Calculated properties

PET-OMAD-S (machine-learned potential) predicts that Ge<sub>7</sub>SbSSe<sub>6</sub>Te (P1, no. 1) (pair in the middle configuration) (remark: doubtful: it includes the strain energy of another functional's geometry) has a pair interaction energy (negative = attractive) of 0.419 eV. r2SCAN-L gives TaZr$_5$AsN$_5$ (P1) (dopants far apart) (remark: doubtful: it includes the strain energy of another functional's geometry) a pair interaction energy (negative = attractive) of -1.510 eV. DFT-r2SCAN gives Cu<sub>4</sub>Hg<sub>2</sub>Sn<sub>2</sub>Te<sub>7</sub>I (P1, no. 1) (pair in the middle configuration) a pair interaction energy (negative = attractive) of -0.166 eV. DFT-PBEsol predicts that Nb<sub>8</sub>FeS<sub>9</sub> (R3m, no. 160) (large pair separation) (remark: doubtful: the cells may be in different spin or electronic states, so their differences needn't come from the stated change) has a pair interaction energy (negative = attractive) of 0.494 eV. DFT-HSE06 predicts that Ta<sub>4</sub>Co<sub>7</sub>IrAl<sub>4</sub> (Amm2, no. 38) (pair in the middle configuration) (remark: doubtful: it includes the strain energy of another functional's geometry) has a pair interaction energy (negative = attractive) of -0.053 eV. SevenNet-0 (machine-learned potential) gives Cd6SnSi5P9As3 (P1) (close pair) a pair interaction energy (negative = attractive) of 0.014 eV. DFT-PBEsol gives Mg<sub>2</sub>Pb<sub>4</sub>Se<sub>5</sub>I (P2/m, no. 10) (close dopant pair) (remark: doubtful: the cells may differ in a second way, such as a distortion that only some of them made, so their differences needn't come from the stated change) a pair interaction energy (negative = attractive) of -0.081 eV. DFT-r2SCAN predicts that Be<sub>6</sub>Cd<sub>2</sub>Zn<sub>4</sub>Te<sub>11</sub>Br (Cm, no. 8) (pair in the middle configuration) has a pair interaction energy (negative = attractive) of -1.280 eV.